Calculations on CuGaSSe (Cc) with r2SCAN+rVV10 yield a theoretical VBM–CBM gap of 0.67 eV. When CuGaSSe (I-42d) is measured, the optical gap is 1.92 eV (temperature not clearly stated, probably 77 K, absorption).
Calculations on monoclinic PtNi₃ (C2/m) (uniaxial [001] strain of +0.5%) with PET-OMat-S (machine-learned potential) yield a volume of 12.1 Å³/atom.